r2SCAN predicts that rhombohedral TlSr3RhO6 [R-3c] has an average net Bader charge per Tl atom of 1.33 e, an average net Bader charge per Sr atom of 1.60 e, an average net Bader charge per Rh atom of 1.26 e and an average net Bader charge per O atom of -1.23 e.
r2SCAN gives orthorhombic Cu2ZnAl [Pmm2] an average net Bader charge per Cu atom of -0.68 e, an average net Bader charge per Zn atom of 0.06 e and an average net Bader charge per Al atom of 1.30 e.
r²SCAN+U gives Ba2FeMoO6 [Immm] an average net Bader charge per Ba atom of 1.60 e, an average net Bader charge per Fe atom of 1.53 e, an average net Bader charge per Mo atom of 2.85 e and an average net Bader charge per O atom of -1.26 e.
r²SCAN+U gives rhombohedral CaMnIn4O8 [R3m] an average net Bader charge per Ca atom of 1.57 e, an average net Bader charge per Mn atom of 1.53 e, an average net Bader charge per In atom of 1.91 e and an average net Bader charge per O atom of -1.34 e.
r2SCAN gives trigonal BiAlRhO6 [P-31c] an average net Bader charge per Bi atom of 2.50 e, an average net Bader charge per Al atom of 2.59 e, an average net Bader charge per Rh atom of 1.73 e and an average net Bader charge per O atom of -1.14 e.
r²SCAN+rVV10 gives monoclinic Sr3AuI3 [P2_1/m] an average net Bader charge per Sr atom of 1.43 e, an average net Bader charge per Au atom of -1.84 e and an average net Bader charge per I atom of -0.82 e.
r2SCAN gives YPtGa2 [Cmcm] an average net Bader charge per Y atom of 1.72 e, an average net Bader charge per Pt atom of -1.68 e and an average net Bader charge per Ga atom of -0.02 e.
r²SCAN+U+rVV10 gives monoclinic K3VCl7 [Cm] an average net Bader charge per K atom of 0.87 e, an average net Bader charge per V atom of 1.95 e and an average net Bader charge per Cl atom of -0.65 e.
r2SCAN gives monoclinic Hf3Zn4Al2 [C2/m] an average net Bader charge per Hf atom of 1.22 e, an average net Bader charge per Zn atom of -1.08 e and an average net Bader charge per Al atom of 0.32 e.
r²SCAN+U predicts that TlNpTaO6 [Imma] has an average net Bader charge per Tl atom of 0.87 e, an average net Bader charge per Np atom of 2.91 e, an average net Bader charge per Ta atom of 3.07 e and an average net Bader charge per O atom of -1.14 e.
r2SCAN predicts that monoclinic PbCrSeO6 [C2] has an average net Bader charge per Pb atom of 1.58 e, an average net Bader charge per Cr atom of 2.05 e, an average net Bader charge per Se atom of 2.85 e and an average net Bader charge per O atom of -1.08 e.
r2SCAN gives cubic K2Pt [Fm-3m] an average net Bader charge per K atom of 0.73 e and an average net Bader charge per Pt atom of -1.47 e.
r2SCAN predicts that tetragonal LiTlMgF6 [P4_2nm] has an average net Bader charge per Li atom of 0.93 e, an average net Bader charge per Tl atom of 1.96 e, an average net Bader charge per Mg atom of 1.80 e and an average net Bader charge per F atom of -0.78 e.
r²SCAN+U gives triclinic FeAlW2O8 [P-1] an average net Bader charge per Fe atom of 1.92 e, an average net Bader charge per Al atom of 2.60 e, an average net Bader charge per W atom of 2.91 e and an average net Bader charge per O atom of -1.29 e.
r2SCAN gives monoclinic cesium fluorochromate [Cc] an average net Bader charge per Cs atom of 0.94 e, an average net Bader charge per Cr atom of 2.20 e, an average net Bader charge per O atom of -0.83 e and an average net Bader charge per F atom of -0.65 e.
r²SCAN+rVV10 predicts that triclinic C26H20N2S6 [P-1] has an average net Bader charge per C atom of 0.00 e, an average net Bader charge per H atom of 0.05 e, an average net Bader charge per N atom of -1.28 e and an average net Bader charge per S atom of 0.27 e.
r2SCAN predicts that orthorhombic BaMg2Ti2O7 [Imm2] has an average net Bader charge per Ba atom of 1.59 e, an average net Bader charge per Mg atom of 1.75 e, an average net Bader charge per Ti atom of 2.30 e and an average net Bader charge per O atom of -1.38 e.
r²SCAN+rVV10 gives monoclinic Na2ZrSn3Se6 [C2/m] an average net Bader charge per Na atom of 0.85 e, an average net Bader charge per Zr atom of 2.00 e, an average net Bader charge per Sn atom of 0.98 e and an average net Bader charge per Se atom of -1.11 e.
r²SCAN+rVV10 predicts that rhombohedral LiTl3U3Se8 [R-3m] has an average net Bader charge per Li atom of 0.91 e, an average net Bader charge per Tl atom of 0.59 e, an average net Bader charge per U atom of 1.94 e and an average net Bader charge per Se atom of -1.06 e.
r2SCAN predicts that rhombohedral Ni6Au2NS [R-3m] has an average net Bader charge per Ni atom of 0.46 e, an average net Bader charge per Au atom of -0.42 e, an average net Bader charge per N atom of -1.21 e and an average net Bader charge per S atom of -0.72 e.
r2SCAN predicts that orthorhombic Mg4CoIn [Immm] has an average net Bader charge per Mg atom of 1.41 e, an average net Bader charge per Co atom of -2.88 e and an average net Bader charge per In atom of -2.77 e.
r2SCAN predicts that Sm2O3 [Ia-3] has an average net Bader charge per Sm atom of 2.16 e and an average net Bader charge per O atom of -1.44 e.
r²SCAN+U+rVV10 predicts that monoclinic RaMnCl5 [Cc] has an average net Bader charge per Ra atom of 1.69 e, an average net Bader charge per Mn atom of 1.58 e and an average net Bader charge per Cl atom of -0.66 e.
r²SCAN+U gives trigonal PbMgNiF6 [P-31c] an average net Bader charge per Pb atom of 1.66 e, an average net Bader charge per Mg atom of 1.79 e, an average net Bader charge per Ni atom of 1.48 e and an average net Bader charge per F atom of -0.82 e.
r2SCAN predicts that orthorhombic Mg6GaSi2 [Immm] has an average net Bader charge per Mg atom of 1.39 e, an average net Bader charge per Ga atom of -3.07 e and an average net Bader charge per Si atom of -2.62 e.
r2SCAN gives cubic ScCu4Au [F-43m] an average net Bader charge per Sc atom of 1.64 e, an average net Bader charge per Cu atom of -0.19 e and an average net Bader charge per Au atom of -0.88 e.
r²SCAN+U predicts that monoclinic CsCr(PO4)2 [C2/m] has an average net Bader charge per Cs atom of 0.93 e, an average net Bader charge per Cr atom of 2.24 e, an average net Bader charge per P atom of 3.87 e and an average net Bader charge per O atom of -1.36 e.
r2SCAN gives orthorhombic CoPtB [Fdd2] an average net Bader charge per Co atom of 0.31 e, an average net Bader charge per Pt atom of -0.31 e and an average net Bader charge per B atom of 0.00 e.
r2SCAN predicts that orthorhombic W2MoMn3B4 [Amm2] has an average net Bader charge per W atom of 0.77 e, an average net Bader charge per Mo atom of 0.74 e, an average net Bader charge per Mn atom of 0.50 e and an average net Bader charge per B atom of -0.95 e.
r2SCAN predicts that Pd4In3Sn [Im-3m] has an average net Bader charge per Pd atom of -0.58 e, an average net Bader charge per In atom of 0.61 e and an average net Bader charge per Sn atom of 0.48 e.
r²SCAN+U predicts that monoclinic KPbFeOF6 [C2/m] has an average net Bader charge per K atom of 0.90 e, an average net Bader charge per Pb atom of 1.64 e, an average net Bader charge per Fe atom of 2.13 e, an average net Bader charge per O atom of -0.01 e and an average net Bader charge per F atom of -0.78 e.
r2SCAN predicts that tetragonal Fe6RhSi [P4/mmm] has an average net Bader charge per Fe atom of 0.19 e, an average net Bader charge per Rh atom of -0.81 e and an average net Bader charge per Si atom of -0.33 e.